Simulation summary

| formula | case | theory | remark | upper-limit estimate of log10(k∞ / s⁻¹) at T = 200 °C | upper-limit estimate of log10(k∞ / s⁻¹) at T = 300 °C | upper-limit estimate of log10(k∞ / s⁻¹) at T = 400 °C |
|---|---|---|---|---|---|---|
| gas-phase reaction CrCl → Cr + Cl | - | a collision-limit estimate on ωB97M-V//PBE0-D3(BJ) | not checked against measurements | -27.7 | -20.3 | -15.2 |
| gas-phase reaction ZnMe(OSiH3) → Zn(OSiH3) + Me | - | a collision-limit estimate on PBE0-D3(BJ) | not checked against measurements | -16.8 | -10.8 | -6.6 |
| gas-phase reaction NbF4(NMe2) → NbF4 + NMe2 | - | a collision-limit estimate on r2SCAN-D4//PBE0-D3(BJ) | not checked against measurements | -13.5 | -7.7 | -3.7 |
| the gas-phase reaction TiCl3(hmds) → TiCl3 + hmds | hmds: bis(trimethylsilyl)amido | a collision-limit estimate on ωB97M(2)//PBE0-D3(BJ) | not checked against measurements | -21.0 | -13.7 | -8.6 |
| gas-phase reaction In(OH)2 → In(OH) + OH | - | a collision-limit estimate on ωB97M-V//PBE0-D3(BJ) | not checked against measurements | -2.1 | 1.2 | 3.5 |
| gas-phase reaction Ru(acac)2(cod) → Ru(acac)2 + cod | acac: acetylacetonato, cod: 1,5-cyclooctadiene | a collision-limit estimate on ωB97M-V//PBE0-D3(BJ) | not checked against measurements | -2.8 | 1.5 | 4.5 |
| gas-phase reaction AlMeCl2(py) → AlMeCl2 + pyridine | py: pyridine | a collision-limit estimate on CCSD(T)//PBE0-D3(BJ) | not checked against measurements | 2.3 | 5.1 | 7.1 |
| gas-phase reaction AlBr3(PMe3) → AlBr3 + PMe3 | - | a collision-limit estimate on ωB97M-V//PBE0-D3(BJ) | not checked against measurements | 2.0 | 5.0 | 7.0 |
| gas-phase reaction AlH(NMe2)2 → Al(NMe2)2 + H | - | a collision-limit estimate on CCSD(T)//PBE0-D3(BJ) | not checked against measurements | -23.5 | -16.5 | -11.6 |
| gas-phase reaction TeMe(OtBu) → TeMe + OtBu | - | a collision-limit estimate on CCSD(T)//PBE0-D3(BJ) | not checked against measurements; spin-orbit coupling is treated only roughly | -6.1 | -1.8 | 1.3 |
| the gas-phase reaction Se(SiMe3)2 → Se(SiMe3) + SiMe3 | - | a collision-limit estimate on r2SCAN-D4//PBE0-D3(BJ) | not checked against measurements | -16.7 | -10.4 | -5.9 |
| the gas-phase reaction [Ag(OEt)]2 → 2 Ag(OEt) | - | a collision-limit estimate on CCSD(T)//PBE0-D3(BJ) | not checked against measurements | -0.6 | 2.9 | 5.4 |
| the gas-phase reaction Ir(thd)(cod) → Ir(thd) + cod | cod: 1,5-cyclooctadiene, thd: 2,2,6,6-tetramethyl-3,5-heptanedionato | a collision-limit estimate on r2SCAN-D4//PBE0-D3(BJ) | not checked against measurements | -33.7 | -24.1 | -17.4 |
| gas-phase reaction CHI3 → CI3 + H | - | a collision-limit estimate on ωB97M-V//PBE0-D3(BJ) | not checked against measurements | -25.5 | -18.1 | -12.9 |
| gas-phase reaction CdH → Cd + H | - | a collision-limit estimate on PBE0-D3(BJ) | not checked against measurements | 5.5 | 7.0 | 8.1 |
| the gas-phase reaction Zn(C5Me5)2 → Zn(C5Me5) + C5Me5 | - | a collision-limit estimate on ωB97M(2)//PBE0-D3(BJ) | not checked against measurements | -6.3 | -1.6 | 1.7 |